DFT results

1. bare TiN(100) versus amorphous Si3N4 with 4.3 NH2 and 4.3 NH per nm², initial uptake of RuO4 after the inhibitor CF3COOH (100 Pa; a layer with a one-molecule gap in each cell wherever it stays), precursor at 10 Pa: transition-state theory on r²SCAN+rVV10 (no better than guessing on published processes) (remark: this method missed its lab check on sticking probabilities; first steps on ideal surfaces, not a film's selectivity; one patch of a glass that a learned potential made; the slab has a lower form; this approach missed its lab check on selectivity; uptake on Si3N4 is rough; uptake on TiN(100) is rough) log10 of the uptake rate on TiN(100) over that on Si3N4 (150 °C) 52.7, log10 of the uptake rate on TiN(100) over that on Si3N4 (250 °C) 43.2, log10 of the uptake rate on TiN(100) over that on Si3N4 (350 °C) 36.8